Within PBE, Lu12Ni6In in Im-3 is found to have a formation enthalpy of -0.41 eV/atom.